| Compound | Space group | Case | Theory | Result |
|---|---|---|---|---|
| orthorhombic SrSnWO5 | Pnma, #62 | - | r2SCAN | calculated minimum direct energy gap 1.59 eV |
| (001) monoclinic CaYCuCl6 surface | C2, #5 | - | r2SCAN+rVV10 | surface energy σ 0.08 J/m² |
| (100) cubic LuPdPb surface | F-43m, #216 | another termination | r2SCAN+rVV10 | surface energy σ 1.35 J/m² |
| GaIn3As3Sb system at a strain level of −1.2 percent | - | - | PBEsol | energy of formation from the binary constituents 36.0 meV/atom |